Calculated properties

- orthorhombic Mo2BaO4 [No. 63]: DFT-r2SCAN atomic volume 12.5 Å³/atom
- tetragonal Al2GaZr [No. 139], at a pressure of 15 GPa: DFT-HSE06 atomic volume 15.7 Å³/atom